Q: What does PBEsol give for trigonal tellurium (-0.75% biaxial strain in the (10-10) plane)?
A: The calculated minimum direct band gap is 0.225 eV.
Experimentally, unstrained Te (P3121) has a band gap of 0.33 eV (298 K).

Task: estimate the PBE result for Co3NiSi8 (I4/mmm) (-1% biaxial strain in the (001) plane).
Answer: near-Fermi-level density of states (DOS, window half-width ≈ 0.4 eV) 0.266 states/eV per atom, total energy per atom referenced to zero strain 1.831 meV/atom and avg. in-plane stress (+ = tension) -2.088 GPa